Calculated properties

Task: estimate the r2SCAN result for Na3US4 [Cmmm].
Answer: electrons per atom (filled shells, U 6d) 2.6, electrons per atom (filled shells, U 5f) 2.8, band centre from the valence band top (filled shells, U 5f) -0.79 eV, electrons per atom (filled shells, S 3p) 4.7 and band centre from the valence band top (filled shells, S 3p) -1.72 eV

Task: estimate the r2SCAN result for Sc4Ir2Ag [R-3m].
Answer: mean Bader basin volume (Sc) 11.5 Å³, mean Bader basin volume (Ir) 34.0 Å³ and mean Bader basin volume (Ag) 21.3 Å³

Task: estimate the r2SCAN result for Sr2Pd5Ag5 [Pmmm].
Answer: volume 19.9 Å³/atom

Q: What does r2SCAN+U give for CsMnPuCl6 [P312]?
A: The electrons per atom (filled shells, Cs 5p) is 6.0, the band centre from the valence band top (filled shells, Cs 5p) is -7.45 eV, the electrons per atom (filled shells, Mn 3d) is 5.2, the band centre from the valence band top (filled shells, Mn 3d) is -3.39 eV, the electrons per atom (filled shells, Pu 6d) is 1.7 and the electrons per atom (filled shells, Pu 5f) is 5.2.

Task: estimate the r2SCAN+rVV10 result for CsLaHgCl6 [P-31c].
Answer: electrons per atom (filled shells, Cs 5p) 6.0, band centre from the valence band top (filled shells, Cs 5p) -5.88 eV, electrons per atom (filled shells, La 5d) 1.5, electrons per atom (filled shells, La 4f) 0.2, band centre from the valence band top (filled shells, La 4f) -0.90 eV and electrons per atom (filled shells, Hg 5d) 10

Q: What does r2SCAN+rVV10 give for K2EuCuCl6 [I4/mmm]?
A: The magnetisation is 0.26 T and the spin polarisation at Fermi level is 100 %.

Task: estimate the r2SCAN+rVV10 result for AuSn4As2 [P-1].
Answer: nearest neighbours (Sn–As) 2.74 Å and nearest neighbours (Au–Sn) 2.79 Å

Task: estimate the r2SCAN+rVV10 result for C22H20Ag2F6N4O6S2 [P-1].
Answer: electron effective mass 16.00 m_e

Q: What does r2SCAN+rVV10 give for SiSeS [Ima2]?
A: The electron effective mass is 0.83 m_e.

Q: What does r2SCAN+rVV10 give for MgZn2Br6 [C2/c]?
A: The distance to the next valence band is 0.00 eV.

Task: estimate the r2SCAN result for Ga3Ge [I4/mmm].
Answer: nearest neighbours (Ga–Ga) 2.74 Å and nearest neighbours (Ga–Ge) 2.74 Å

Q: What does r2SCAN+U give for RaGdMn2O5 [P4/mmm]?
A: The daylight through a 10 nm film is 93 %, the width of hyperbolic range is 1.03 eV and the mean interband ε2 from 800 to 2500 nm is 0.07.